Computed values

## Al2InYN4 in R3m, no. 160
WC results
m_h* (harmonic average over directions): 0.650 m_e

## GaLi3 in Fm-3m, no. 225
PW91 results
volume per atom: 16 Å^3/atom

## SnCaO3 in R3m, no. 160, at a pressure of 8 GPa
LDA results
cell parameter a: 5.543 Å
unit-cell parameter c: 6.925 Å
mass density: 5.591 g/cm³
mean nearest-neighbour (NN) spacing: 2.045 Å
minimum distance from O to its nearest neighbors: 1.956 Å
d_max from O to its first coordination shell: 2.003 Å
experimental value: SnCaO3 (perovskite type, Pnma) at ambient pressure: density 5.572 g/cm³ (X-ray cell volume)

## Hg3SeTe2 in C2221
PET-OMat-S (machine-learned potential) results
formation energy per atom: -0.2 eV per atom

## HfTi3O8 in Cm, -1.5% biaxial strain in the (100) plane
LAK results
remark: doubtful
electron effective mass m*: 2.34 m_e

## ordered ZrSe0.5Te1.5 in P3m1, no. 156
PBE+D3(BJ) results
volume per atom: 28 Å^3/atom

## ordered Sn0.25Ge0.75 in P3m1, no. 156, -1.2% uniaxial strain parallel to [0001]
PBEsol+D3 results
calculated energy gap: 0.0 eV

## Ca2OF2 in Cmmm
r2SCAN results
remark: doubtful
m_h* (harmonic average over directions): 2.659 m_e

## chalcopyrite MgSiAs2 in I-42d
PBE results
remark: without LO-TO splitting
highest Γ-point phonon frequency: 377 cm⁻¹

## CdHgZn2S4 in P3m1, +2% biaxial strain in the (10-10) plane
r2SCAN results
strain energy: 6.110 meV per atom
average of the two in-plane principal stresses (tension taken as positive): 2.138 GPa

## SnTiS4 in P-3m1, no. 164, at a pressure of 2 GPa
PET-MAD-S 1.6+D3(BJ) (machine-learned potential) results
volume per atom: 20 Å^3/atom

## NbCo2Al in P4/mmm
r2SCAN results
D(E) averaged from about 0.2 eV below to about 0.2 eV above E_F: 0.672 states/eV per atom
Fermi velocity averaged over the Fermi surface: 4.155 10⁵ m/s

## ordered Sc1.5Al1.5YN4 in Cm, no. 8
r2SCAN results
calculated lowest direct band-gap energy E_dir: 1.617 eV

## BiAgCs2F6 in Fm-3m, no. 225
PBEsol results
remark: without LO-TO splitting
highest Γ-point phonon frequency: 446 cm⁻¹

## HfZr3 in Pmmm
TPSS results
calculated energy gap: 0.0 eV

## Sn3GeSi2N8 in Pm, +1.5% biaxial strain in the (100) plane
PET-OMAD-S+D3(BJ) (machine-learned potential) results
strain energy: 5.118 meV per atom
average of the two in-plane principal stresses (tension taken as positive): 4.132 GPa

## Nb2CSi in R-3m, no. 166
PBE results
volume per atom: 14 Å^3/atom

## WZrHf2N4 in P2/m, no. 10
PBEsol results
mass density: 12.90 g/cm³
mean nearest-neighbour (NN) spacing: 2.215 Å
cell parameter a: 5.439 Å
unit cell dimension b: 3.166 Å
unit-cell parameter c: 5.466 Å
lattice angle β of the conventional cell: 109.7 degrees

## GaSe, sheet, on the lattice of GaTe
PBE+D3 results
electron effective mass m*: 0.21 m_e

## rock-salt SrS in Fm-3m, no. 225
PBE results
m_h* (harmonic average over directions): 0.547 m_e

## MoWAl in I4mm, no. 107
PBEsol results
remark: without LO-TO splitting
highest Γ-point phonon frequency: 344 cm⁻¹

## ordered Ga0.25Al0.75As in Pm, no. 6, shear strain of +0.75% between the [001] and [100] directions
PBEsol+D3(BJ) results
electron effective mass m*: 0.10 m_e

## CuZnS2 in C2/m
PW91 results
D(E) averaged from about 0.2 eV below to about 0.2 eV above E_F: 0.359 states/eV per atom
Fermi velocity averaged over the Fermi surface: 5.426 10⁵ m/s

## ScIn2AlO6 in R3
SevenNet-0 (machine-learned potential) results
formation energy per atom: -2.4 eV per atom